DFT results

TaVO5 (No. 6) / DFT (LDA) / average nearest-neighbor distance at the 6-coordinate V site 1.881 Å